According to DFT (LDA), Sb2Sc2Se3STe2 [Cm] (remark: doubtful: it includes the strain energy of another functional's geometry) has a mixing energy relative to SbScSe2Te and SbScS2Te in the Cm structure of -8.817 meV per atom.